First-principles data

When an In atom (neighbours O at 2.07, 2.11 and 2.12 Å; nearest metal Ga at 2.96 Å; 1.72 Å from the defect) with the most spin in its sphere at an O vacancy with one H 4.1 Å away (charge 0; as H on metal; the missing O was bonded to 1 In and 2 Ga; the metals nearest to the vacant site are In at 1.7 Å, Ga at 2.3 Å, Zn at 2.3 Å, Zn at 3.8 Å and Ga at 3.8 Å) in a-InGaZnO<sub>4</sub> (low density, 4.75 g/cc) is calculated with LAK on r2SCAN geometries (remark: a learned potential made the glass; this form is never the stable one in HSE06), the s-like net spin within the atom's PAW radius is 0.179 electrons, the n<sub>p</sub>↑ − n<sub>p</sub>↓ within the atomic PAW sphere is 0.101 electrons and the d-orbital spin population in the atom's PAW sphere is -0.005 electrons.

When the reaction Al-O + H2 → Al-H + H-O of one molecule with one Al-O bond in non-crystalline Al<sub>3</sub>O<sub>3</sub>N (at one 1.78 Å bond picked for a low product, with the attacked Al bonded to 4 O and 1 N, and the leaving O to 3 Al at angles of 131° and 134° to the bond, at the transition state) is calculated with r2SCAN+rVV10 (remark: a learned potential made the glass; other bonds change too; the attacked bond doesn't fully break), the Al(attacked)–O(leaving) distance is 1.91 Å, the Al–H distance (attacked atom to the molecule's attacking atom) is 2.07 Å, the interatomic distance between the reacting molecule's attacking H and the migrating H is 1.40 Å and the leaving O–transferred H separation is 1.00 Å.

We ran optB88-vdW//rev-vdW-DF2 on dissociation of adsorbed HF into F* and H* on Ru(0001) at a F precoverage of 11.8 nm⁻² (surface cell area 1.02 nm²) (remark: the same calculation in rev-vdW-DF2 missed its lab check on clean surfaces' barriers) and found that its reverse activation energy relative to the separately adsorbed products is 0.57 eV and its E<sub>a</sub>,app (from the gas-phase reactant) is 1.09 eV.

We ran rev-vdW-DF2 on an ordered monolayer of the amine C6H7N (R-NH2 → RNH2*, R = phenyl) on bare Ni(111) (3.85 molecules per nm², 2 per cell) (remark: not checked against measurements) and found that its energy change per molecule on reaction of the gas with the uncoated surface (negative if energy is released) is -1.10 eV, its monolayer formation energy per unit area from the uncoated surface and the gas (negative if favourable) is -4.2 eV/nm² and its work function of the surface without the monolayer is 5.37 eV.